Calculated properties

lithium ruthenium fluoride (LiRuF6) [P312, #149] by HSE06 => density 3.727 g/cm³, mean distance to the nearest neighbour 1.885 Å, lattice constant a 4.953 Å, lattice constant c 4.656 Å, mean distance from the Li site to its 6 nearest neighbours 2.096 Å
Cu3AsTe2Se2 [C2, #5] by r²SCAN => density 5.902 g/cm³, mean distance to the nearest neighbour 2.437 Å, lattice constant a 12.79 Å, lattice constant b 5.775 Å, lattice constant c 5.778 Å, β of the conventional cell 116.5 °
LiCuAl2SeTe3 [P1] by HSE06 => density 4.510 g/cm³, mean distance to the nearest neighbour 2.519 Å, lattice constant a 6.039 Å, lattice constant b 6.099 Å, lattice constant c 7.217 Å, mean distance from Cu to its 4 nearest neighbours 2.593 Å
Y4O4IBr3 [Cm] by r2SCAN+D3(BJ) => density 5.019 g/cm³, mean distance to the nearest neighbour 2.498 Å, lattice constant a 20.50 Å, lattice constant b 3.843 Å, lattice constant c 6.641 Å, β of the conventional cell 96.05 °
scandium aluminum indium oxide (Sc4AlIn3O12) [P-1, #2] by HSE06 => density 5.490 g/cm³, mean distance to the nearest neighbour 2.008 Å, lattice constant a 5.146 Å, lattice constant b 5.439 Å, lattice constant c 8.036 Å, mean distance from Al to its 6 nearest neighbours 1.942 Å
HfV2Al4 intermetallic [I4/mmm, #139] by r²SCAN => density 5.927 g/cm³, mean distance to the nearest neighbour 2.595 Å, lattice constant a 6.539 Å, lattice constant c 5.089 Å, mean distance from Al to its 9 nearest neighbours 2.683 Å
PdPt7In4 intermetallic [P-1, #2] by r²SCAN => density 16.03 g/cm³, mean distance to the nearest neighbour 2.776 Å, lattice constant a 4.874 Å, lattice constant b 6.574 Å, lattice constant c 7.024 Å, mean distance from Pd to its 12 nearest neighbours 2.849 Å
SiC3N4 [Pm, #6] by r²SCAN => density 3.348 g/cm³, mean distance to the nearest neighbour 1.489 Å, lattice constant a 4.139 Å, lattice constant b 2.486 Å, lattice constant c 5.793 Å, β of the conventional cell 90.31 °
Hf4NiAl intermetallic [I422, #97] by r²SCAN => density 11.72 g/cm³, mean distance to the nearest neighbour 2.725 Å, lattice constant a 6.718 Å, lattice constant c 5.020 Å, mean distance from the Hf site to its 15 nearest neighbours 3.192 Å
InGaSSe2 [Cc] by r²SCAN => density 4.056 g/cm³, mean distance to the nearest neighbour 2.351 Å, lattice constant a 10.34 Å, lattice constant b 10.17 Å, lattice constant c 7.520 Å, β of the conventional cell 129.1 °
RuAl [I41/amd] by r²SCAN => density 7.737 g/cm³, mean distance to the nearest neighbour 2.539 Å, lattice constant a 3.591 Å, lattice constant c 8.523 Å, mean distance from the Al site to its 12 nearest neighbours 2.704 Å; vs experiment: RuAl (CsCl type (B2), Pm-3m): density 7.87 g/cm³ (theoretical density)
Sc3In2GaN6 [Amm2] by HSE06 => density 6.258 g/cm³, mean distance to the nearest neighbour 2.172 Å, lattice constant a 4.522 Å, lattice constant b 4.526 Å, lattice constant c 13.44 Å, mean distance from the Ga site to its 6 nearest neighbours 2.214 Å
MgHg3Ir2Cu6 intermetallic [R3m, #160] by r²SCAN => density 12.82 g/cm³, mean distance to the nearest neighbour 2.601 Å, lattice constant a 4.868 Å, lattice constant c 26.35 Å, mean distance from Mg to its 16 nearest neighbours 2.965 Å, mean distance from Hg to its 16 nearest neighbours 3.000 Å
lithium gold hydride (Li2AuH5) [I4mm, #107] by HSE06 => density 4.680 g/cm³, mean distance to the nearest neighbour 1.802 Å, lattice constant a 4.636 Å, lattice constant c 7.128 Å, mean distance from the Li site to its 10 nearest neighbours 2.407 Å
lanthanum platinum arsenide (LaPt2As2) [I4/mmm, #139] by r²SCAN => density 11.14 g/cm³, mean distance to the nearest neighbour 2.679 Å, lattice constant a 4.595 Å, mean distance from the La site to its 18 nearest neighbours 3.422 Å
dysprosium nickel oxide (DyNi2O6) [P-31m, #162] by GGA-PBEsol => density 6.615 g/cm³, mean distance to the nearest neighbour 1.881 Å, lattice constant a 4.791 Å, lattice constant c 4.748 Å, mean distance from the Ni site to its 6 nearest neighbours 1.841 Å